Mn<sub>7</sub>Fe (Fm-3m), neutral missing manganese atom (VMn) (next to 12 Mn), 32-atom cell; PBEsol (remark: doubtful); net spin moment of the cell 1.722 μB; largest spin moment on one atom 1.298 μB
Ga<sub>2</sub>SeTe<sub>2</sub> (Cc), substitutional phosphorus impurity at the selenium site (PSe), 1 in 6; PBEsol+D3; net spin moment of the cell 0.999 μB; largest spin moment on one atom 0.267 μB
In<sub>2</sub>GaP<sub>2</sub>Sb (I-4m2), substitutional lead impurity at the indium site (PbIn), 1 in 10; MACE-MPA-0 (machine-learned potential); substitution energy 0.85 eV
TiNb2Ga4 (I4/mmm); SOGGA; density of states within about 0.4 eV of the Fermi level 0.422 states/eV per atom
ZrMoO<sub>4</sub> (Cmmm); r²SCAN; lattice constant a 6.710 Å; lattice constant b 6.742 Å; lattice constant c 3.229 Å; density 5.711 g/cm³; mean distance to the nearest neighbour 2.040 Å; shortest distance between two atoms 2.018 Å
MnNi<sub>14</sub>As (P4/mmm), neutral interstitial oxygen (O<sub>i</sub>), 32-atom cell; r²SCAN; density of states within about 0.4 eV of the Fermi level 0.999 states/eV per atom; spin polarisation near the Fermi level -62.37 %; net spin moment of the cell 25.35 μB; largest spin moment on one atom 3.674 μB
Sr<sub>2</sub>Pt<sub>4</sub>Si<sub>3</sub> (I-4m2); PET-OMAD-S (machine-learned potential); lowest optical phonon at the zone centre (negative if imaginary) 58.16 cm⁻¹
CaYSe<sub>2</sub> (P4/mmm), substitutional lead impurity at the calcium site (PbCa), 1 in 8; r²SCAN; density of states within about 0.4 eV of the Fermi level 0.307 states/eV per atom
MgZr4N5 (I4/m); BEEF-vdW; density of states within about 0.4 eV of the Fermi level 0.233 states/eV per atom
Ti3Zn2Ga (Cmmm), (100) surface, 5.9 Å film; PBEsol; work function 4.00 eV
BaCuAlSi<sub>2</sub> (I-4m2), substitutional zinc impurity at the silicon site (ZnSi), 1 in 10; PBEsol; substitution energy 0.17 eV
tricobalt boride (100) surface (Pnma), 7.6 Å film; r²SCAN; surface energy 2.86 J/m²
Hf2ZrTi3N6 (Cm); r²SCAN; density of states within about 0.4 eV of the Fermi level 0.371 states/eV per atom
Fe5Ni6Si (C2/m), neutral Ni vacancy (next to 7 Fe, 4 Ni and 1 Si), 24-atom cell; LDA; density of states within about 0.4 eV of the Fermi level 0.834 states/eV per atom; spin polarisation near the Fermi level -43.39 %; net spin moment of the cell 31.07 μB; largest spin moment on one atom 2.658 μB
PdAuAgCu (P4mm); PET-MAD-S 1.6 (machine-learned potential); volume 15.4 Å³ per atom
PtNi<sub>2</sub>Cu<sub>3</sub>Al<sub>6</sub> (I4mm); BEEF-vdW; density of states within about 0.4 eV of the Fermi level 0.266 states/eV per atom
Ta<sub>3</sub>Nb<sub>5</sub> (P4/mmm); MACE-MPA-0 (machine-learned potential); shear modulus (Hill average) 10.79 GPa; Young's modulus (Hill average) 31.70 GPa; elastic constant C11 227.9 GPa; elastic constant C12 139.1 GPa; elastic constant C13 139.2 GPa; elastic constant C33 235.5 GPa
lead dioxide (100) surface (Pnma), 12.2 Å film; MACE-MPA-0 (machine-learned potential); surface energy 0.51 J/m²
Zr3GeO8 (I-42m), Cd substituting for Ge, 1 in 4; TASK; net spin moment of the cell 2.001 μB; largest spin moment on one atom 0.248 μB
CrVO4-type aluminium phosphate, neutral missing phosphorus atom (VP), 48-atom cell, from the pure elements; SevenNet-l3i5+D3(BJ) (machine-learned potential); formation energy 14.87 eV
CoCu<sub>8</sub> (110) surface (I4/mmm), 10.6 Å film; LDA; density of states within about 0.2 eV of the Fermi level 0.751 states/eV per atom; spin polarisation near the Fermi level -52.84 %; largest spin moment on one atom 1.102 μB
Cu<sub>2</sub>Al, (001)-cut slab, about 11 Å thick, with Ag for the outermost Al; HISS; density of states within about 0.2 eV of the Fermi level 0.250 states/eV per atom
CuAgTlAlS<sub>4</sub> (I-4); r²SCAN; elastic constant C33 80.85 GPa; elastic constant C44 30.75 GPa; energy of mixing from Ag2TlAlS4 and Cu2TlAlS4 in the I-4 structure -4.473 meV/atom; Poisson's ratio (Hill average) 0.351; longitudinal speed of sound in a polycrystal 4.359 km/s; transverse speed of sound in a polycrystal 2.088 km/s
LaZrGe (P4/nmm); r²SCAN; lattice constant a 4.313 Å; lattice constant c 8.301 Å